Formula & System & Method & Remark & Log10 of the uptake rate on W(110) over that on Si3N4 (150 °C) & Log10 of the uptake rate on W(110) over that on Si3N4 (250 °C) & Log10 of the uptake rate on W(110) over that on Si3N4 (350 °C) \\
\hline
bare W(110) versus amorphous Si3N4 with 4.3 NH2 and 4.3 NH per nm² & initial uptake of tetrakis(dimethylamido)hafnium after the inhibitor aniline (100 Pa; a full layer wherever it stays), precursor at 10 Pa & transition-state theory on rev-vdW-DF2//r2SCAN+rVV10 (no better than guessing on published processes) & this method missed its lab check on sticking probabilities; first steps on ideal surfaces, not a film's selectivity; one patch of a glass that a learned potential made; the slab has a lower form; this approach missed its lab check on selectivity; uptake on W(110) is rough & -2.7 & -2.3 & -1.9 \\